Simulation summary

an N vacancy near the interface of Al2SiO5 on GaN(0001), 1.5 Å into the GaN from interface 1, the Ga face, (0001), of GaN against Al2SiO5 / HSE06 (remark: one site in one model; the defect moves or rebonds away from this site; includes a wider rearrangement of the stack; this method missed its lab check) / Fermi level position above the GaN VBM where the stable charge state changes between +3 and +1 2.38 eV
Ga vacancy near the interface of SiO2 on the polar faces of GaN, 6.0 Å into the GaN from interface 1 (Ga-face (0001) GaN against SiO2), site bonded to 4 N / r2SCAN (remark: one site in one model; a metastable level in HSE06; the defect moves or rebonds away from this site; the same calculation in HSE06 missed its lab check) / Fermi level position above the GaN VBM where the stable charge state changes between +2 and +1 0.30 eV / Fermi level position above the GaN VBM where the stable charge state changes between +1 and 0 0.11 eV
interstitial H near the interface of HfO2 on GaN(0001), 0.1 Å into the GaN from interface 2, the N face, (000-1), of GaN against HfO2, bonded to 1 N at charge +1, bonded to 3 Hf at charge -1 / HISS (remark: one site in one model; one charge is only metastable; the H stays a proton, with its electrons on the stack's own atoms; the same calculation in HSE06 missed its lab check) / Fermi level position above the GaN VBM where the stable charge state changes between +1 and 0 4.34 eV
N_O near the Al2O3/GaN(0001) interface, 1.1 Å inside the amorphous Al2O3 from interface 1, where it meets the Ga face (0001) of GaN, site with bonds to 2 Al and 1 Ga / HSE06 (remark: one site in one model; one charge is only metastable; the glass itself may hold the carrier; includes a wider rearrangement of the stack; not converged with the cell's size; its depth differs with its charge; this method missed its lab check) / Fermi level position above the GaN VBM where the stable charge state changes between +3 and +2 -0.06 eV / distance below the GaN CBM of the Fermi level at which charge states +3 and +2 have equal formation energy 3.27 eV / Et − Ev (+3/+2), a-Al2O3 0.48 eV / EC − Et (+3/+2, a-Al2O3) 4.96 eV